DFT results

## initially adsorbate-free Mo(100) slab with N added at an areal density of 1.3 nm⁻², recoil ejection of Mo from the surface, Mo given 6.792 eV along the outward surface normal, 9 Mo-Mo and 1 Mo-N bonds to the rest of the surface, Δz = 0.60 Å below the highest atom, 0.79 nm² cell, 0 K, single run
r²SCAN molecular dynamics results
force pulling the Mo back (at 169.25 fs): 0.52 eV/Å
force pulling the Mo back (at 222.58 fs): 0.28 eV/Å